Simulation summary

With MACE-MPA-0 (machine-learned potential), we obtain for ordered AlP0.75As0.25 in No. 38 a vt (polycrystal) of 3.969 km s⁻¹ and a Debye temperature derived from elastic moduli of 476.7 K.
With LDA (VWN), we obtain for the (010) face of VWSi4 in No. 65 (d_slab = 7.8 Å) a DOS within ~0.2 eV of EF of 0.639 states/eV per atom.
Calculations on the (11-20) surface of Al2PAs in P3m1 (3.9 Å film) with HSE06@PBE yield a conduction band minimum below the vacuum level of 3.44 eV.
Calculations on Rb in P1 with GGA-PBE yield a DOS within ~0.4 eV of EF of 0.900 states/eV per atom.
Calculations on the (001) surface of LiH in Fm-3m (10.1 Å film) with GGA-PBE yield a surface energy of 0.32 J m-2.
With GGA-PBEsol, we obtain for the V_Nb⁰ defect in ordered Ta0.5Nb0.5As0.5P0.5 in No. 44 (supercell size: 36 atoms) a mean outward displacement of first-shell atoms from the defect site of -0.035 Å and a maximum change in position of a host atom of 0.121 Å.
With LDA, we obtain for a sheet of Fe3NiI4Br4 (remark: doubtful: it includes the strain energy of another functional's geometry) an alloy formation energy referenced to the corresponding NiIBr and FeIBr sheets of 4.013 meV/atom.
With MACE-MPA-0 (machine-learned potential), we obtain for the (001) face of ordered Hf0.5Zr0.5O2 in No. 4 (d_slab = 10.6 Å) (remark: doubtful: the cells may differ in a second way, such as a distortion that only some of them made, so their differences needn't come from the stated change) a surface energy of 2.32 J m-2.
Calculations on the (10-10) surface of In2AlP3 in P-3m1 (6.5 Å film) with GGA-PBEsol yield a workfunction of 4.25 eV.
Calculations on AgCuI2 in No. 11 with HSEsol yield a computed min. direct gap of 2.221 eV.
With GGA-PBE, we obtain for the (0001) surface of Nb3Te4 in P63/m (3.6 Å film) a workfunction of 4.32 eV.
With PET-OMat-S (machine-learned potential), we obtain for the V_Ni⁰ defect in NiAs-type nickel(II) telluride in No. 194 (32-atom host supercell, Ni-rich regime) a defect formation energy of 0.03 eV.
With rVV10, we obtain for PtNiSi2 in Pmc21 (remark: doubtful: it includes the strain energy of another functional's geometry) a formation energy per atom of -0.47 eV per atom.
With HSE06@PBE, we obtain for the (11-20) surface of w-BN in P63mc (3.8 Å film) a conduction band minimum below the vacuum level of 3.51 eV. Experiment gives BN (cubic, F-43m) an electron affinity of -0.3 eV.
With GGA-PBEsol, we obtain for the (110) surface of Fe5Co4Ni in P4/mmm (5.9 Å film) a total magnetic moment per atom of 2.16 Bohr magnetons per atom.
Calculations on the W_Hf defect in ordered Hf0.25Zr0.75 in No. 194 (1/6 substitution) with GGA-PBEsol yield an energy of substitution of 1.42 eV.